DFT results

AlICl6 [P2_1, no. 4]; r²SCAN + SOC; spin splitting of the valence band 4 meV; valence-band spin-splitting coefficient α 0.06 eV Å; SOC-induced conduction-band spin splitting 35 meV
La6P2NS3 [C2/m, no. 12]; r²SCAN+rVV10; enthalpy of formation -2.10 eV atom⁻¹